Calculated properties

- Sn3Rb in P6_3/mmc: PBEsol cell length a 7.602 Å, unit cell dimension c 5.336 Å, mass per unit volume 5.492 g/cm³, average distance from each atom to its closest neighbor 3.232 Å, minimum nearest-neighbour distance 3.063 Å
- SnF4 in I4/mmm: r2SCAN+D3(BJ) cell length a 4.069 Å, mass per unit volume 5.029 g/cm³, average distance from each atom to its closest neighbor 1.946 Å, average spacing between neighboring layers 3.884 Å; vs observed: a = 4.05, c = 7.93 Å (tetragonal), density 4.78 g/cm³ (292 K)